DFT results

Task: estimate the DFT (r2SCAN) result for K2LiVO4 (#82).
Answer: magnetic moment per atom 0.00 μB/atom

Task: estimate the r²SCAN+rVV10 result for cesium iodate (#31).
Answer: magnetic moment per atom 0.00 μB/atom

Q: What does DFT (r2SCAN) give for Ca2GaSn (#38)?
A: The magnetic moment per atom is 0.00 μB/atom.

Task: estimate the r²SCAN+rVV10 result for Ge3Te2Br2 (#166).
Answer: magnetic moment per atom 0.00 μB/atom